Within r2SCAN+rVV10, the polar Pca2₁ phase of ZrO2 with 6.25 cat.% Sc and compensating vacancies on 1.56% of O sites (σ = 0, Zr30Sc2O63 SQS (one configuration), homogeneous P reversal through Pbcm, O anions traversing the metal planes) is found to have a volume per cation site (at the transition state) of 33.17 Å³ and a computed band gap (at the transition state) of 3.68 eV.

Within r2SCAN+rVV10, antipolar orthorhombic Pbca ZrO2 with a calcium cation fraction of 3.12% and a compensating oxygen-vacancy concentration of 1.56% of O sites (Zr31CaO63 SQS supercell, one configuration, matched to the polar phase's (111) plane at +3% biaxial strain, own lowest-energy orientation) is found to have a volume per cation site of 35.15 Å³ and a mean in-plane stress (positive if tensile) of 9.9 GPa.

monoclinic (P21/c) Hf0.5Zr0.5O2 with Al on 6.25% of the cation sites and compensating vacancies on 1.56% of the O sites (clamped to the polar phase's (001) plane at 0% biaxial strain, in its own lowest orientation, one quasi-random Hf15Zr15Al2O63 cell) was studied in r2SCAN+rVV10, where its volume per cation site equals 34.18 Å³ and its mean in-plane stress (positive if tensile) equals -0.2 GPa.

antipolar orthorhombic (Pbca) Hf0.5Zr0.5O2 with Sn on 6.25% of the cation sites and uncompensated vacancies on 1.56% of the O sites (stress-free, one quasi-random Hf15Zr15Sn2O63 cell) was studied in r2SCAN+rVV10, where its volume per cation site equals 33.29 Å³.

wurtzite Al0.67Sc0.33N with Mg on 8.33% of the cation sites and O on 8.33% of the anion sites (σ = 0, Al28Sc16Mg4N44O4 SQS (one configuration), lowest path found for P reversal of 48 f.u., no constraint on the path) was studied in r2SCAN+rVV10, where its volume per cation site (at the transition state) equals 22.85 Å³, its c/a ratio (at the transition state) equals 1.389 and its computed band gap (at the transition state) equals 2.45 eV.

wurtzite AlN ((0001) film at 0% biaxial strain) was studied in r2SCAN+rVV10, where its volume per cation site equals 20.74 Å³, its c/a ratio equals 1.602, its mean internal parameter u equals 0.3817 and its mean in-plane stress (positive if tensile) equals 0.0 GPa.

Within r2SCAN+rVV10, layered hexagonal (held flat) ZnO with Sr on 33.3% of the cation sites (stress-free, one quasi-random Zn32Sr16O48 cell) is found to have a volume per cation site of 27.68 Å³ and a c/a ratio of 1.342.

polar orthorhombic (Pca21) HfO2 with Al on 6.25% of the cation sites and V on 6.25% of the cation sites (stress-free, one quasi-random Hf28Al2V2O64 cell) was studied in r2SCAN+rVV10, where its volume per cation site equals 32.99 Å³ and its mean polar displacement of the anions from their fluorite sites equals 0.195 Å.

Within r2SCAN+rVV10, O-deficient, Mg-doped monoclinic Hf0.5Zr0.5O2 (P21/c), 3.12% of cation sites holding Mg and 1.56% of O sites empty for charge neutrality (Zr16Hf15MgO63 SQS supercell, one configuration, matched to the polar phase's (111) plane at -2% biaxial strain, own lowest-energy orientation) (remark: the monoclinic phase is strongly distorted) is found to have a volume per cation site of 34.35 Å³ and a mean in-plane stress (positive if tensile) of -2.1 GPa.

Within r2SCAN+rVV10, orthorhombic antipolar ZrO2 (space group No. 61, Pbca) containing germanium on 9.38% of its cation sites (stress-free, Zr29Ge3O64 SQS supercell, one configuration) is found to have a volume per cation site of 33.20 Å³.

GaN (wurtzite), Nd content 8.33% of cation sites (stress-free, Ga44Nd4N48 SQS supercell, one configuration) was studied in r2SCAN+rVV10, where its volume per cation site equals 23.83 Å³, its c/a ratio equals 1.615 and its mean internal parameter u equals 0.3789.

monoclinic (P21/c) HfO2 with Ti on 6.25% of the cation sites (clamped to the polar phase's (111) plane at -1% biaxial strain, in its own lowest orientation, one quasi-random Hf30Ti2O64 cell) was studied in r2SCAN+rVV10 (remark: the monoclinic phase is strongly distorted), where its volume per cation site equals 34.26 Å³ and its mean in-plane stress (positive if tensile) equals -0.7 GPa.

Within r2SCAN+rVV10, N-substituted o-ZrO2 (Pca2₁, polar) with N on 6.25% of anion sites and compensating vacancies on 3.12% of O sites (Zr32O58N4 supercell, cell shape and volume relaxed to zero stress) (remark: the polar phase is strongly distorted; a more distorted form of the stress-free polar phase is lower) is found to have a volume per cation site of 33.92 Å³ and a mean polar displacement of the anions from their fluorite sites of 0.221 Å.

polar orthorhombic (Pca21) ZrO2 with La on 6.25% of the cation sites and Nb on 6.25% of the cation sites (stress-free, one quasi-random Zr28La2Nb2O64 cell) was studied in r2SCAN+rVV10, where its volume per cation site equals 34.51 Å³ and its mean polar displacement of the anions from their fluorite sites equals 0.280 Å.

P42/nmc-phase ZrO2 with 6.25% La cation substitution, charge-compensated by vacancies on 1.56% of O sites, plus uncompensated vacancies on another 1.56% of O sites (stress-free, Zr30La2O62 SQS supercell, one configuration) was studied in r2SCAN+rVV10, where its volume per cation site equals 34.20 Å³.

the polar Pca2₁ phase of HfO2 with 6.25 cat.% Al and compensating vacancies on 1.56% of O sites ((111) epitaxial film, biaxial strain of 0%, alloy modelled by one Hf30Al2O63 SQS, spatially uniform switching by oxygen transit through the metal planes, via Pbcm) was studied in r2SCAN+rVV10, where its volume per cation site (at the transition state) equals 32.24 Å³ and its computed band gap (at the transition state) equals 4.03 eV.

Within r2SCAN+rVV10, Si-doped polar orthorhombic HfO2 (Pca2₁) with Si on 6.25% of cation sites ((001) epitaxial film, biaxial strain of -1%, alloy modelled by one Hf30Si2O64 SQS, spatially uniform switching by oxygen transit through the metal planes, via Pbcm) is found to have a volume per cation site (at the transition state) of 31.94 Å³ and a computed band gap (at the transition state) of 4.72 eV.

Within r2SCAN+rVV10, t-Hf0.5Zr0.5O2:Ca (P42/nmc) with 3.12% Ca on the cation sublattice and 1.56% charge-compensating V_O on the O sublattice (Zr16Hf15CaO63 SQS supercell, one configuration, matched to the polar phase's (111) plane at -1% biaxial strain, own lowest-energy orientation) (remark: the tetragonal cell is distorted, and is tetragonal only on average) is found to have a volume per cation site of 33.47 Å³ and a mean in-plane stress (positive if tensile) of -0.6 GPa.

antipolar orthorhombic (Pbca) HfO2 (stress-free) was studied in r2SCAN+rVV10, where its volume per cation site equals 32.87 Å³.

Within r2SCAN+rVV10, layered hexagonal (held flat) ZnO with Mg on 58.3% of the cation sites (stress-free, one quasi-random Mg28Zn20O48 cell) is found to have a volume per cation site of 22.07 Å³ and a c/a ratio of 1.232.

Within r2SCAN+rVV10, ZrO2 (polar orthorhombic, No. 29) doped with Gd on 6.25% of cation sites and F on 3.12% of anion sites (0 GPa, one Zr30Gd2O62F2 quasirandom supercell, spatially uniform +P to −P switching, tetragonal pathway) (remark: 4f levels left out) is found to have a volume per cation site (at the transition state) of 34.43 Å³ and a computed band gap (at the transition state) of 4.64 eV.

the polar Pca2₁ phase of Hf0.5Zr0.5O2 with 6.25 cat.% Gd and compensating vacancies on 1.56% of O sites (mechanically free, single SQS configuration Hf15Zr15Gd2O63, uniform polarization flip, spacer layers turn polar and polar layers turn into spacers) was studied in r2SCAN+rVV10 (remark: 4f levels left out), where its volume per cation site (at the transition state) equals 33.94 Å³ and its computed band gap (at the transition state) equals 4.05 eV.

wurtzite GaN with Gd on 8.33% of the cation sites ((0001) film at -2% biaxial strain, one quasi-random Ga44Gd4N48 cell) was studied in r2SCAN+rVV10, where its volume per cation site equals 23.02 Å³, its c/a ratio equals 1.668, its mean internal parameter u equals 0.3730 and its mean in-plane stress (positive if tensile) equals -8.1 GPa.

polar orthorhombic (Pca21) ZrO2 with Ba on 6.25% of the cation sites and compensating vacancies on 3.12% of the O sites (stress-free, one quasi-random Zr30Ba2O62 cell, uniform polarization reversal with oxygen crossing the cation planes, through Pbcm) was studied in r2SCAN+rVV10, where its volume per cation site (at the transition state) equals 34.00 Å³ and its computed band gap (at the transition state) equals 3.85 eV.

Al0.67Sc0.33N:Ga (8.33 cat%), layered hexagonal structure with the layers fixed flat (stress-free, Al28Sc16Ga4N48 SQS supercell, one configuration) was studied in r2SCAN+rVV10, where its volume per cation site equals 21.99 Å³ and its c/a ratio equals 1.256.

polar orthorhombic (Pca21) HfO2 with Sc on 6.25% of the cation sites and compensating vacancies on 1.56% of the O sites ((001) film at +3% biaxial strain, one quasi-random Hf30Sc2O63 cell) was studied in r2SCAN+rVV10, where its volume per cation site equals 34.60 Å³, its mean polar displacement of the anions from their fluorite sites equals 0.236 Å and its mean in-plane stress (positive if tensile) equals 11.7 GPa.

wurtzite Al0.67Sc0.33N with Gd on 12.5% of the cation sites (stress-free, one quasi-random Al26Sc16Gd6N48 cell, lowest unconstrained path found for polarization reversal in 48 formula units) was studied in r2SCAN+rVV10 (remark: 4f levels left out), where its volume per cation site (at the transition state) equals 24.77 Å³, its c/a ratio (at the transition state) equals 1.446 and its computed band gap (at the transition state) equals 2.57 eV.

Within r2SCAN+rVV10, tetragonal (P42/nmc) ZrO2 with Sr on 9.38% of the cation sites and compensating vacancies on 4.69% of the O sites (stress-free, one quasi-random Zr29Sr3O61 cell) (remark: the tetragonal cell is distorted, and is tetragonal only on average; nearer to cubic than to tetragonal) is found to have a volume per cation site of 34.23 Å³.

the polar Pca2₁ phase of Hf0.5Zr0.5O2 with 6.25 cat.% Ga and compensating vacancies on 1.56% of O sites ((001) epitaxial film, biaxial strain of -1%, alloy modelled by one Hf15Zr15Ga2O63 SQS, spatially uniform switching by oxygen transit through the metal planes, via Pbcm) was studied in r2SCAN+rVV10, where its volume per cation site (at the transition state) equals 32.36 Å³ and its computed band gap (at the transition state) equals 3.80 eV.

Within r2SCAN+rVV10, the polar Pca2₁ phase of Hf0.5Zr0.5O2 with 6.25 cat.% La and compensating vacancies on 1.56% of O sites ((111)-oriented film at -3% biaxial strain, single Hf15Zr15La2O63 special quasirandom structure, lowest unconstrained polarization-switching path found for 32 formula units) is found to have a volume per cation site (at the transition state) of 33.15 Å³ and a computed band gap (at the transition state) of 3.60 eV.

the polar Pca2₁ phase of HfO2 with 12.5 cat.% Sc and compensating vacancies on 3.12% of O sites (stress-free, Hf28Sc4O62 SQS supercell, one configuration) was studied in r2SCAN+rVV10, where its volume per cation site equals 33.08 Å³ and its mean polar displacement of the anions from their fluorite sites equals 0.245 Å.

Within r2SCAN+rVV10, oxygen-deficient tetragonal Hf0.25Zr0.75O2 (P42/nmc), 6.25% of O sites vacant with no charge compensation (stress-free, Zr24Hf8O60 SQS supercell, one configuration) is found to have a volume per cation site of 33.15 Å³.